DFT results

Within HSE06, CaGd4ON4 (I4/m) (temperature: 300) is found to have a four-phonon scattering fraction for heat-carrying phonons at 300 K (BTE, HSE06) of 10.6 % and a Λ at κ_cum/κ_L = 0.5 (HSE06 phonon BTE, 300 K) of 45.3 nm.
Li3NiFe4O8 (P-4m2) (temperature: 300) was studied in HSE06, where its four-phonon scattering fraction for heat-carrying phonons at 300 K (BTE, HSE06) equals 9.4 % and its Λ at κ_cum/κ_L = 0.5 (HSE06 phonon BTE, 300 K) equals 42.5 nm.
GaCrF6 (R-3) (temperature: 300) was studied in HSE06, where its four-phonon scattering fraction for heat-carrying phonons at 300 K (BTE, HSE06) equals 9.9 % and its Λ at κ_cum/κ_L = 0.5 (HSE06 phonon BTE, 300 K) equals 17.9 nm.